DFT results

Within HSE06 hybrid DFT, the barium lanthanum iridium oxide Ba2LaIrO6 (#12) is found to have a net magnetic moment μ of 0.20 μB/atom.
UPdSn intermetallic (#194) was studied in DFT (PBEsol), where its net magnetic moment μ equals 0.91 μB/atom.
Within OFR2, the lead vanadium sulfide PbVS3 (#36) is found to have a net magnetic moment μ of 0.20 μB/atom.
Within DFT (PBEsol), Fe3Mn intermetallic (#10) is found to have a net magnetic moment μ of 1.77 μB/atom.